{"compound": "CaB2GeO6", "space_group": "R-3", "method": "DD-r2SCANH", "calculated widest band gap in the vicinity of the Fermi level [eV]": 8.691, "calculated gap between the highest occupied and lowest unoccupied levels [eV]": 8.691}